Calculated properties

| crystal | symmetry | functional | result |
|---|---|---|---|
| La8InGa2 | Immm | DFT (r2SCAN) | occupation n_5d per La atom 2.3; occupied La 5d band center relative to the Fermi level -1.21 eV; occupation n_4f per La atom 0.1; occupied La 4f band center relative to the Fermi level -0.83 eV; occupation n_5s per In atom 1.2; occupied In 5s band center relative to the Fermi level -5.37 eV |
| Sr3Co2Ni4P6 | Immm | DFT (r2SCAN) | occupation n_3d per Co atom 7.9; occupied Co 3d band center relative to the Fermi level -2.56 eV; occupation n_3d per Ni atom 8.9; occupied Ni 3d band center relative to the Fermi level -2.66 eV; occupation n_3p per P atom 4.1; occupied P 3p band center relative to the Fermi level -4.18 eV |
| Ba3Si | No. 62 | r2SCAN+rVV10 | occupation n_5p per Ba atom 6.0; occupied Ba 5p band center relative to the Fermi level -14.47 eV; occupation n_3p per Si atom 4.3; occupied Si 3p band center relative to the Fermi level -1.38 eV |
| Ca2NiMnO6 | No. 149 | r2SCAN+U | occupation n_3d per Ni atom 8.0; VBM-referenced center of mass of the occupied Ni 3d partial DOS -3.72 eV; occupation n_3d per Mn atom 4.8; VBM-referenced center of mass of the occupied Mn 3d partial DOS -3.53 eV; occupation n_2p per O atom 5.0; VBM-referenced center of mass of the occupied O 2p partial DOS -2.25 eV |
| KLaMgS3 | No. 62 | r2SCAN+rVV10 | occupation n_3p per K atom 6.0; VBM-referenced center of mass of the occupied K 3p partial DOS -12.81 eV; occupation n_5d per La atom 1.8; occupation n_4f per La atom 0.2; VBM-referenced center of mass of the occupied La 4f partial DOS -1.04 eV; occupation n_3p per S atom 5.1 |
| C13H18O2 | P-1 | r2SCAN+rVV10 | occupation n_2p per C atom 2.9; VBM-referenced center of mass of the occupied C 2p partial DOS -4.07 eV; occupation n_1s per H atom 0.7; VBM-referenced center of mass of the occupied H 1s partial DOS -4.48 eV; occupation n_2p per O atom 4.5; VBM-referenced center of mass of the occupied O 2p partial DOS -3.29 eV |
| CaSc2O4 | Cmcm | DFT (r2SCAN) | occupation n_3d per Sc atom 1.2; VBM-referenced center of mass of the occupied Sc 3d partial DOS -2.33 eV; occupation n_2p per O atom 5.1; VBM-referenced center of mass of the occupied O 2p partial DOS -1.80 eV |
| La2Au4Al3Si | No. 115 | DFT (r2SCAN) | occupation n_3p per Al atom 2.3; occupied Al 3p band center relative to the Fermi level -3.06 eV; occupation n_3p per Si atom 2.9; occupied Si 3p band center relative to the Fermi level -3.73 eV |
| Sc6Si2TeSe3 | No. 12 | DFT (r2SCAN) | occupation n_3d per Sc atom 1.9; occupied Sc 3d band center relative to the Fermi level -2.79 eV; occupation n_3p per Si atom 3.4; occupied Si 3p band center relative to the Fermi level -2.07 eV; occupation n_5s per Te atom 1.7; occupied Te 5s band center relative to the Fermi level -12.66 eV |
| Pb2CeCrO6 | No. 14 | r2SCAN+U | occupation n_6s per Pb atom 1.8; VBM-referenced center of mass of the occupied Pb 6s partial DOS -6.21 eV; occupation n_6p per Pb atom 0.9; VBM-referenced center of mass of the occupied Pb 6p partial DOS -3.35 eV; occupation n_5d per Ce atom 1.5; VBM-referenced center of mass of the occupied Ce 5d partial DOS -4.04 eV |
| YZnB5O10 | No. 14 | DFT (r2SCAN) | occupation n_4d per Y atom 1.1; VBM-referenced center of mass of the occupied Y 4d partial DOS -2.95 eV; occupation n_3d per Zn atom 10; VBM-referenced center of mass of the occupied Zn 3d partial DOS -3.91 eV; occupation n_2p per B atom 1.1; VBM-referenced center of mass of the occupied B 2p partial DOS -5.27 eV |
| 3R beta-CuSCN | No. 160 | DFT (r2SCAN) | occupation n_3d per Cu atom 9.7; VBM-referenced center of mass of the occupied Cu 3d partial DOS -2.05 eV; occupation n_2p per C atom 2.2; VBM-referenced center of mass of the occupied C 2p partial DOS -5.88 eV; occupation n_2p per N atom 3.7; VBM-referenced center of mass of the occupied N 2p partial DOS -5.78 eV |
| YRu2SiP | No. 107 | DFT (r2SCAN) | occupation n_4d per Y atom 2.0; occupied Y 4d band center relative to the Fermi level -2.97 eV; occupation n_4d per Ru atom 7.4; occupied Ru 4d band center relative to the Fermi level -2.85 eV; occupation n_3p per Si atom 2.7; occupied Si 3p band center relative to the Fermi level -4.04 eV |
| Ba6Co2ON6 | No. 148 | DFT (r2SCAN) | occupation n_2p per N atom 4.3; occupied N 2p band center relative to the Fermi level -3.24 eV |
| Hf4Fe3Al16 | No. 123 | DFT (r2SCAN) | occupation n_5d per Hf atom 3.4; occupied Hf 5d band center relative to the Fermi level -2.80 eV; occupation n_3d per Fe atom 7.3; occupied Fe 3d band center relative to the Fermi level -1.67 eV; occupation n_3p per Al atom 2.2; occupied Al 3p band center relative to the Fermi level -3.85 eV |
| Zr2Co3Cu | No. 194 | DFT (r2SCAN) | occupation n_4d per Zr atom 3.2; occupied Zr 4d band center relative to the Fermi level -2.47 eV; occupation n_3d per Co atom 7.7; occupied Co 3d band center relative to the Fermi level -2.69 eV; occupation n_3d per Cu atom 9.6; occupied Cu 3d band center relative to the Fermi level -3.59 eV |